Simulation summary

DFT (r2SCAN) predicts that Ge₃K₂Zn (space group P6/mmm) has a crystal density of 3.64 g/cm^3, a crystal binding energy relative to isolated atoms of 2.67 eV per atom and a density of states at the Fermi level of 0.23 per eV per atom. Experiment gives CrO2H (Pnnm) a density of 4.574 g/cm³ (guyanaite, calculated from X-ray cell). DFT (r2SCAN) gives CrO2H (space group Pnnm) a crystal density of 4.62 g/cm^3, a formation energy with respect to competing phases of 11 meV/atom and a crystal binding energy relative to isolated atoms of 4.80 eV per atom. DFT (r2SCAN) predicts that Ti2VCo3B3 (space group Amm2) has a crystal density of 6.58 g/cm^3, a formation energy with respect to competing phases of 12 meV/atom, a crystal binding energy relative to isolated atoms of 5.85 eV per atom and a density of states at the Fermi level of 0.19 per eV per atom. DFT (r2SCAN) predicts that FeNi₂Pd (space group I4/mmm) has a crystal density of 9.62 g/cm^3, a formation energy with respect to competing phases of 73 meV/atom, a crystal binding energy relative to isolated atoms of 4.58 eV per atom and a density of states at the Fermi level of 0.82 per eV per atom.